{"compound": "AlTi4N3 MAX phase", "method": "r2SCAN", "average Bader volume of Al [Å³]": 20.7, "average Bader volume of Ti [Å³]": 8.9, "average Bader volume of N [Å³]": 11.2}
{"compound": "V2MnFe", "space_group": "P4/mmm", "method": "r2SCAN", "average Bader volume of V [Å³]": 11.4, "average Bader volume of Mn [Å³]": 14.9, "average Bader volume of Fe [Å³]": 15.2}
{"compound": "Rh2NbIn", "space_group": "Fm-3m", "method": "r2SCAN", "average Bader volume of Rh [Å³]": 18.1, "average Bader volume of Nb [Å³]": 13.5, "average Bader volume of In [Å³]": 15.2}
{"compound": "Ti7Rh", "space_group": "Immm", "method": "r2SCAN", "average Bader volume of Ti [Å³]": 15.4, "average Bader volume of Rh [Å³]": 24.1}
{"compound": "Cd2TeSe", "space_group": "I-42d", "method": "r2SCAN+rVV10", "average Bader volume of Cd [Å³]": 23.3, "average Bader volume of Te [Å³]": 43.6, "average Bader volume of Se [Å³]": 35.1}
{"compound": "ZrNi4", "space_group": "Imma", "method": "r2SCAN", "average Bader volume of Zr [Å³]": 12.2, "average Bader volume of Ni [Å³]": 12.5}
{"compound": "K2Mn(PO4)2", "space_group": "P-3", "method": "r2SCAN+U", "average Bader volume of K [Å³]": 19.5, "average Bader volume of Mn [Å³]": 6.6, "average Bader volume of P [Å³]": 2.8, "average Bader volume of O [Å³]": 15.0}
{"compound": "Sc5Mn", "space_group": "C2/m", "method": "r2SCAN", "average Bader volume of Sc [Å³]": 20.1, "average Bader volume of Mn [Å³]": 35.3}
{"compound": "CaLa5Au6", "space_group": "Immm", "method": "r2SCAN", "average Bader volume of Ca [Å³]": 14.7, "average Bader volume of La [Å³]": 22.5, "average Bader volume of Au [Å³]": 31.6}
{"compound": "IrTeSe", "space_group": "P3m1", "method": "r2SCAN+rVV10", "average Bader volume of Ir [Å³]": 18.9, "average Bader volume of Te [Å³]": 25.1, "average Bader volume of Se [Å³]": 22.0}
{"compound": "Ta5W4Ir", "space_group": "P4/mmm", "method": "r2SCAN", "average Bader volume of Ta [Å³]": 14.3, "average Bader volume of W [Å³]": 18.8, "average Bader volume of Ir [Å³]": 20.4}
{"compound": "Ta2Se", "space_group": "C2/m", "method": "r2SCAN", "average Bader volume of Ta [Å³]": 16.4, "average Bader volume of Se [Å³]": 22.6}
{"compound": "Ca4HfN4", "space_group": "P-1", "method": "r2SCAN", "average Bader volume of Ca [Å³]": 13.6, "average Bader volume of Hf [Å³]": 13.6, "average Bader volume of N [Å³]": 20.7}
{"compound": "KPb2Br5", "space_group": "I4/mcm", "method": "r2SCAN+rVV10", "average Bader volume of K [Å³]": 21.9, "average Bader volume of Pb [Å³]": 23.8, "average Bader volume of Br [Å³]": 35.4}
{"compound": "PaCoAl", "space_group": "P-62m", "method": "r2SCAN", "average Bader volume of Pa [Å³]": 21.0, "average Bader volume of Co [Å³]": 19.8, "average Bader volume of Al [Å³]": 10.4}
{"compound": "ZrNi6Al", "space_group": "P4/mmm", "method": "r2SCAN", "average Bader volume of Zr [Å³]": 11.8, "average Bader volume of Ni [Å³]": 13.0, "average Bader volume of Al [Å³]": 5.3}
{"compound": "Ta3V3Sb2", "space_group": "R32", "method": "r2SCAN", "average Bader volume of Ta [Å³]": 17.3, "average Bader volume of V [Å³]": 12.1, "average Bader volume of Sb [Å³]": 22.5}
{"compound": "Pd3Cu6Au", "space_group": "P2_1/m", "method": "r2SCAN", "average Bader volume of Pd [Å³]": 15.6, "average Bader volume of Cu [Å³]": 11.2, "average Bader volume of Au [Å³]": 17.9}
{"compound": "Zr3C2", "space_group": "Fddd", "method": "r2SCAN", "average Bader volume of Zr [Å³]": 16.1, "average Bader volume of C [Å³]": 15.3}
{"compound": "Nb5Ni4P4", "space_group": "I4/m", "method": "r2SCAN", "average Bader volume of Nb [Å³]": 13.8, "average Bader volume of Ni [Å³]": 10.8, "average Bader volume of P [Å³]": 15.2}
{"compound": "CuMg14NiO16", "space_group": "Pmmm", "method": "r2SCAN+U", "average Bader volume of Cu [Å³]": 8.7, "average Bader volume of Mg [Å³]": 4.4, "average Bader volume of Ni [Å³]": 8.7, "average Bader volume of O [Å³]": 13.6}
{"compound": "Cs4La3YO8", "space_group": "R-3m", "method": "r2SCAN", "average Bader volume of Cs [Å³]": 30.9, "average Bader volume of La [Å³]": 19.3, "average Bader volume of Y [Å³]": 13.5, "average Bader volume of O [Å³]": 16.6}
{"compound": "Sc2Ni4GaGe3", "space_group": "P-4m2", "method": "r2SCAN", "average Bader volume of Sc [Å³]": 11.5, "average Bader volume of Ni [Å³]": 14.5, "average Bader volume of Ga [Å³]": 14.2, "average Bader volume of Ge [Å³]": 17.4}
{"compound": "TiNb6Mo5", "space_group": "Cmmm", "method": "r2SCAN", "average Bader volume of Ti [Å³]": 11.3, "average Bader volume of Nb [Å³]": 15.9, "average Bader volume of Mo [Å³]": 18.9}